We ran HSE06 on RaFe2(PO4)2 (P-1) and found that its computed band gap is 3.34 eV. We ran r²SCAN+U on W2O5 (P2/m) and found that its computed band gap is 0.00 eV. Experiment gives VO2 (phase not stated) a band gap of 0.6 eV (approximate value). We ran r²SCAN+U on vanadium dioxide (Cc, #9) and found that its computed band gap is 0.63 eV. When PrCuGa3 (I4mm) is calculated with r2SCAN (remark: 4f levels left out), the computed band gap is 0.00 eV. We ran HSE06 on SrLa2Te4 (Cmcm, #63) and found that its computed band gap is 1.30 eV. We ran HSE06 on MgScRhO4 (Imma, #74) and found that its computed band gap is 2.87 eV. When SrVCoP2 (I-4m2) is calculated with HSE06, the computed band gap is 0.00 eV. We ran r²SCAN+rVV10 on Rb3BiSc2Se6 (C2/m) and found that its computed band gap is 2.31 eV. When Sr3RhAu2 (Pnma, #62) is calculated with r2SCAN, the computed band gap is 0.00 eV. When CrP2O6 (C2/c, #15) is calculated with HSE06, the computed band gap is 4.22 eV. We ran HSE06 on tetragonal BaPbO3 (I4/mcm) and found that its computed band gap is 0.34 eV. When Zr6MnTe2 (P-62m, #189) is calculated with r2SCAN, the computed band gap is 0.00 eV. We ran HSE06 on C6H14O6 (P21, #4) and found that its computed band gap is 7.11 eV. In the lab, As2Te3 (amorphous) shows an optical gap of 0.83 eV (298 K, from (αħω)^1/2 extrapolation). We ran GW (G₀W₀@HSE06) on β-arsenic tritelluride and found that its computed band gap is 0.40 eV. We ran HSE06 on CdAlSbTe (R3m) and found that its computed band gap is 1.78 eV. When Tl2Nb3Br9 (C2/m, #12) is calculated with HSE06, the computed band gap is 1.41 eV. We ran HSE06 on Cs3Ir2O6 (R-3, #148) and found that its computed band gap is 1.22 eV. When KLiGeO3 (Cmcm, #63) is calculated with r2SCAN, the computed band gap is 4.25 eV. We ran HSE06 on EuVO3Cl (P21/c, #14) and found that its computed band gap is 0.00 eV. We ran HSE06 on TlY3O6 (R-3, #148) and found that its computed band gap is 3.68 eV. When Bi6OsO12 (R-3, #148) is calculated with HSE06, the computed band gap is 0.72 eV. When RbLiCrO4 (P31c, #159) is calculated with HSE06, the computed band gap is 4.43 eV. We ran HSE06 on Ra2HfSnO6 (Fm-3m) and found that its computed band gap is 5.36 eV. When TlAtO3 (R3m, #160) is calculated with HSE06, the computed band gap is 2.46 eV. We ran r2SCAN on AmIrH6 (R-3m, #166) and found that its computed band gap is 0.00 eV. As measured, InS (β, orthorhombic, Pnnm) has a band gap of 2.07 eV (indirect). When indium monosulfide (Immm, #71) is calculated with HSE06, the computed band gap is 2.23 eV. In the lab, FeP2 (Pnnm) shows a band gap of 0.37 eV. We ran r2SCAN on marcasite-type iron diphosphide and found that its computed band gap is 0.67 eV. We ran HSE06 on MnIn2Ti2S6 (C2/m, #12) and found that its computed band gap is 0.17 eV. When Ca2MgIr2Sn3 (Cm) is calculated with HSE06, the computed band gap is 0.00 eV. When Hg2CdGeF6 (C2/m) is calculated with HSE06, the computed band gap is 3.20 eV. When Ac3ZnFe2O9 (P-3m1, #164) is calculated with HSE06, the computed band gap is 0.00 eV. We ran HSE06 on CoRh12Ir3 (P4/mmm, #123) and found that its computed band gap is 0.00 eV.